First-principles data

[HSE06 on r2SCAN geometries] low-density a-InGaZnO4 (ρ = 5.53 g/cm³), O atom (neighbours Ga at 1.85 Å (which has 4 O), Ga at 1.88 Å (4 O), Zn at 2.05 Å (5 O); 2.61 Å from the defect) at interstitial H (charge -1; as H on metal; nearest metals Ga at 1.7 Å, Ga at 2.0 Å, Zn at 2.9 Å, Ga at 2.9 Å and Ga at 3.4 Å) (remark: such values missed their lab check; a learned potential made the glass; usually not the lowest form at this charge; includes a lasting rearrangement of the glass): ¹⁷O quadrupole coupling C_Q (eQV_zz/h) = 4.61 MHz, quadrupolar asymmetry parameter η_Q = 0.45
[HSE06 on r2SCAN geometries] amorphous indium-zinc oxide (1:5 In:Zn), O atom (bonded to 4 Zn; 3.79 Å from the defect) at interstitial H (charge +1; as a hydroxyl; nearest metals Zn at 2.5 Å, Zn at 2.5 Å, Zn at 2.5 Å, Zn at 2.6 Å and Zn at 2.7 Å) (remark: such values missed their lab check; a learned potential made the glass): ¹⁷O quadrupole coupling C_Q (eQV_zz/h) = 2.28 MHz
[r2SCAN with semicore states] amorphous InGaZnO_x (In/Ga/Zn molar ratio 1/3/2), O atom (bonded to 1 In and 2 Ga at 1.83 to 2.30 Å), defect-free, quenched sample 3 (remark: such values missed their lab check; a learned potential made the glass): ¹⁷O quadrupole coupling C_Q (eQV_zz/h) = -2.77 MHz
[r2SCAN meta-GGA] amorphous gallium-zinc oxide (5:1 Ga:Zn), O atom (bonded to 3 Ga at 1.86 to 1.92 Å) (the 2nd highest in coupling of 3 such), defect-free, quenched sample 2 (remark: such values missed their lab check; a learned potential made the glass): ¹⁷O quadrupole coupling C_Q (eQV_zz/h) = 5.34 MHz, quadrupolar asymmetry parameter η_Q = 0.56
[LAK on r2SCAN geometries] amorphous In-Ga-Zn oxide (In:Ga:Zn = 10:1:1), O atom (bonded to 4 In; to 3 In without the defect; 2.57 Å from the defect) at interstitial H (charge -1; as H on metal; nearest metals In at 1.9 Å, In at 2.3 Å, In at 2.9 Å, Ga at 3.1 Å and Ga at 3.4 Å) (remark: such values missed their lab check; a learned potential made the glass; usually not the lowest form at this charge; the sign means little, as η is near 1): ¹⁷O quadrupole coupling C_Q (eQV_zz/h) = 1.22 MHz
[LAK on r2SCAN geometries] amorphous InGaZnO_x (In/Ga/Zn molar ratio 4/1/1), O atom (of a hydroxyl; neighbours Ga at 1.96 Å (which has 4 O), In at 2.28 Å (5 O), In at 2.35 Å (5 O); H at 0.972 Å; 0.97 Å from the defect) at interstitial H (charge +1; as a hydroxyl; nearest metals Ga at 2.4 Å, In at 2.7 Å, In at 2.7 Å, Ga at 2.9 Å and Ga at 3.1 Å) (remark: such values missed their lab check; a learned potential made the glass): ¹⁷O quadrupole coupling C_Q (eQV_zz/h) = -6.46 MHz, quadrupolar asymmetry parameter η_Q = 0.70
[LAK on r2SCAN geometries] amorphous InGaZnO_x (In/Ga/Zn molar ratio 3/1/2), O atom (bonded to 3 In and 1 Zn; 3.22 Å from the defect) at an O vacancy (charge 0; the missing O was bonded to 2 In and 1 Ga; nearest metals In at 1.5 Å, In at 1.6 Å, Ga at 2.9 Å, Ga at 3.1 Å and In at 3.4 Å) (remark: such values missed their lab check; a learned potential made the glass; it may ionize in a larger cell; includes a lasting rearrangement of the glass): ¹⁷O quadrupole coupling C_Q (eQV_zz/h) = -1.76 MHz
[r2SCAN with semicore states] amorphous In-Ga-Zn oxide (In:Ga:Zn = 5:1:3), O atom (bonded to 2 In and 2 Zn at 1.94 to 2.26 Å), defect-free, quenched sample 4 (remark: such values missed their lab check; a learned potential made the glass): ¹⁷O quadrupole coupling C_Q (eQV_zz/h) = -0.77 MHz
[r2SCAN meta-GGA] amorphous indium-zinc oxide (1:1 In:Zn), O atom (bonded to 1 In and 3 Zn; to 2 In and 2 Zn without the defect; 3.82 Å from the defect) at interstitial H (charge -1; as a hydroxyl; nearest metals Zn at 2.5 Å, Zn at 2.6 Å, Zn at 2.7 Å, In at 2.8 Å and Zn at 3.0 Å) (remark: such values missed their lab check; a learned potential made the glass; it may ionize in a larger cell; metals trap two of the electrons, and in HSE06 such forms are almost never as stable as charge +1; includes a lasting rearrangement of the glass): ¹⁷O quadrupole coupling C_Q (eQV_zz/h) = -2.96 MHz, quadrupolar asymmetry parameter η_Q = 0.84
[r2SCAN meta-GGA] amorphous InGaZnO_x (In/Ga/Zn molar ratio 2/1/2), O atom (bonded to 2 In and 2 Zn; 3.01 Å from the defect) at interstitial H (charge +1; as a hydroxyl; nearest metals Zn at 2.5 Å, Zn at 2.6 Å, In at 2.8 Å, Zn at 2.9 Å and Zn at 3.0 Å) (remark: such values missed their lab check; a learned potential made the glass): ¹⁷O quadrupole coupling C_Q (eQV_zz/h) = 3.46 MHz, quadrupolar asymmetry parameter η_Q = 0.47
[r2SCAN meta-GGA] amorphous In-Zn oxide (In:Zn = 1:3), O atom (bonded to 1 In and 3 Zn; 3.45 Å from the defect) at an O vacancy (charge 0; the missing O was bonded to 2 In and 2 Zn; nearest metals Zn at 1.5 Å, In at 1.9 Å, In at 2.4 Å, Zn at 2.6 Å and Zn at 3.0 Å) (remark: such values missed their lab check; a learned potential made the glass; it may ionize in a larger cell; includes a lasting rearrangement of the glass): ¹⁷O quadrupole coupling C_Q (eQV_zz/h) = 2.14 MHz, quadrupolar asymmetry parameter η_Q = 0.35
[r2SCAN with semicore states] amorphous InGaZnO_x (In/Ga/Zn molar ratio 4/2/3), O atom (bonded to 3 In at 2.07 to 2.17 Å), defect-free, quenched sample 5 (remark: such values missed their lab check; a learned potential made the glass): ¹⁷O quadrupole coupling C_Q (eQV_zz/h) = 4.43 MHz
[HSE06 on r2SCAN geometries] amorphous InGaZnO_x (In/Ga/Zn molar ratio 2/3/1), O atom (bonded to 1 In and 2 Ga; 3.54 Å from the defect) at an O vacancy holding one H (charge +1; as H on metal; the missing O was bonded to 1 In and 2 Ga; nearest metals Ga at 2.0 Å, In at 2.0 Å, Ga at 2.4 Å, Ga at 3.5 Å and Zn at 3.5 Å) (remark: such values missed their lab check; a learned potential made the glass): ¹⁷O quadrupole coupling C_Q (eQV_zz/h) = 3.62 MHz
[HSE06 on r2SCAN geometries] amorphous In-Ga oxide (In:Ga = 2:1), O atom (neighbours Ga at 1.88 Å (which has 5 O), In at 2.05 Å (6 O), In at 2.18 Å (6 O); 2.75 Å from the defect) at interstitial H (charge -1; as H on metal; nearest metals Ga at 1.5 Å, Ga at 2.6 Å, Ga at 2.9 Å, In at 2.9 Å and In at 3.3 Å) (remark: such values missed their lab check; a learned potential made the glass; usually not the lowest form at this charge; includes a lasting rearrangement of the glass): ¹⁷O quadrupole coupling C_Q (eQV_zz/h) = 3.97 MHz, quadrupolar asymmetry parameter η_Q = 0.56
[HSE06 on r2SCAN geometries] amorphous In-Ga oxide (In:Ga = 1:1), O atom (bonded to 4 In; 2.85 Å from the defect) at interstitial H (charge +1; as a hydroxyl; nearest metals In at 2.6 Å, In at 2.7 Å, In at 2.7 Å, In at 3.0 Å and Ga at 3.0 Å) (remark: such values missed their lab check; a learned potential made the glass; includes a lasting rearrangement of the glass; the sign means little, as η is near 1): ¹⁷O quadrupole coupling C_Q (eQV_zz/h) = -2.33 MHz
[LAK on r2SCAN geometries] amorphous InGaZnO_x (In/Ga/Zn molar ratio 2/1/1), O atom (bonded to 2 In and 1 Ga; 3.90 Å from the defect) at interstitial H (charge -1; as a hydroxyl; nearest metals Ga at 2.4 Å, In at 2.7 Å, In at 2.7 Å, In at 2.8 Å and In at 2.8 Å) (remark: such values missed their lab check; a learned potential made the glass; metals trap two of the electrons, and in HSE06 such forms are almost never as stable as charge +1): ¹⁷O quadrupole coupling C_Q (eQV_zz/h) = 4.08 MHz
[LAK on r2SCAN geometries] amorphous InGaZnO_x (In/Ga/Zn molar ratio 1/1/2), O atom (bonded to 1 In, 2 Ga and 1 Zn; 3.11 Å from the defect) at interstitial H (charge -1; as H on metal; nearest metals Zn at 1.7 Å, Zn at 1.7 Å, Ga at 2.5 Å, Zn at 3.0 Å and Ga at 3.2 Å) (remark: such values missed their lab check; a learned potential made the glass; usually not the lowest form at this charge): ¹⁷O quadrupole coupling C_Q (eQV_zz/h) = 2.89 MHz
[LAK on r2SCAN geometries] amorphous Ga2O3, O atom (bonded to 3 Ga; 3.49 Å from the defect) at an O vacancy (charge +2; the missing O was bonded to 3 Ga; nearest metals Ga at 2.2 Å, Ga at 2.4 Å, Ga at 2.7 Å, Ga at 3.4 Å and Ga at 3.5 Å) (remark: such values missed their lab check; a learned potential made the glass): ¹⁷O quadrupole coupling C_Q (eQV_zz/h) = 5.04 MHz
[r2SCAN with semicore states] amorphous In-Ga-Zn oxide (In:Ga:Zn = 2:2:1), O atom (bonded to 1 In, 1 Ga and 1 Zn at 1.81 to 2.11 Å), defect-free, quenched sample 3 (remark: such values missed their lab check; a learned potential made the glass): ¹⁷O quadrupole coupling C_Q (eQV_zz/h) = 4.60 MHz
[LAK on r2SCAN geometries] amorphous InGaZnO_x (In/Ga/Zn molar ratio 5/1/6), O atom (bonded to 2 In and 2 Zn; 2.68 Å from the defect) at an O vacancy holding two H (charge +2; as one H on metal and a hydroxyl; the missing O was bonded to 3 In; nearest metals In at 2.0 Å, In at 2.3 Å, In at 2.6 Å, In at 2.9 Å and In at 3.3 Å) (remark: such values missed their lab check; a learned potential made the glass): ¹⁷O quadrupole coupling C_Q (eQV_zz/h) = -1.03 MHz
[LAK on r2SCAN geometries] amorphous InGaZnO_x (In/Ga/Zn molar ratio 1/1/4), O atom (bonded to 1 In, 1 Ga and 1 Zn; to 1 In, 1 Ga and 2 Zn without the defect; 1.99 Å from the defect) at interstitial H (charge -1; as a hydroxyl; nearest metals Zn at 2.5 Å, In at 2.5 Å, Zn at 2.6 Å, Zn at 2.6 Å and In at 2.7 Å) (remark: such values missed their lab check; a learned potential made the glass; it may ionize in a larger cell; metals trap two of the electrons, and in HSE06 such forms are almost never as stable as charge +1; includes a lasting rearrangement of the glass): ¹⁷O quadrupole coupling C_Q (eQV_zz/h) = 4.04 MHz
[r2SCAN meta-GGA] amorphous In-Ga oxide (In:Ga = 3:1), O atom (bonded to 3 In; 2.87 Å from the defect) at interstitial H (charge -1; as H on metal; nearest metals In at 1.8 Å, In at 2.0 Å, Ga at 3.3 Å, Ga at 3.4 Å and Ga at 3.5 Å) (remark: such values missed their lab check; a learned potential made the glass; usually not the lowest form at this charge; includes a lasting rearrangement of the glass): ¹⁷O quadrupole coupling C_Q (eQV_zz/h) = 4.39 MHz, quadrupolar asymmetry parameter η_Q = 0.07
[r2SCAN meta-GGA] amorphous InGaZnO_x (In/Ga/Zn molar ratio 1/3/6), O atom (bonded to 1 In, 1 Ga and 2 Zn; 3.58 Å from the defect) at interstitial H (charge -1; as a hydroxyl; nearest metals Zn at 2.3 Å, Zn at 2.4 Å, Ga at 2.4 Å, Zn at 2.7 Å and Zn at 2.9 Å) (remark: such values missed their lab check; a learned potential made the glass; metals trap two of the electrons, and in HSE06 such forms are almost never as stable as charge +1): ¹⁷O quadrupole coupling C_Q (eQV_zz/h) = -1.12 MHz, quadrupolar asymmetry parameter η_Q = 0.73
[HSE06 on r2SCAN geometries] amorphous indium-gallium oxide (1:2 In:Ga), O atom (bonded to 2 In and 2 Ga at 1.92 to 2.29 Å), defect-free, quenched sample 1 (remark: such values missed their lab check; a learned potential made the glass): ¹⁷O quadrupole coupling C_Q (eQV_zz/h) = 2.77 MHz
[r2SCAN meta-GGA] amorphous InGaZnO_x (In/Ga/Zn molar ratio 3/1/1), O atom (of a hydroxyl; neighbours Zn at 2.14 Å (which has 4 O), In at 2.16 Å (6 O), In at 2.22 Å (6 O); H at 1.005 Å; 1.0 Å from the defect) at interstitial H (charge -1; as a hydroxyl; nearest metals Zn at 2.5 Å, Ga at 2.5 Å, Zn at 2.5 Å, In at 2.6 Å and In at 2.8 Å) (remark: such values missed their lab check; a learned potential made the glass; it may ionize in a larger cell; metals trap two of the electrons, and in HSE06 such forms are almost never as stable as charge +1; includes a lasting rearrangement of the glass; the sign means little, as η is near 1): ¹⁷O quadrupole coupling C_Q (eQV_zz/h) = 2.95 MHz, quadrupolar asymmetry parameter η_Q = 0.97